DFT results

1. NbIrCo (P63/mmc), at 4 GPa: optB86b-vdW mean atomic volume 14 Å3/atom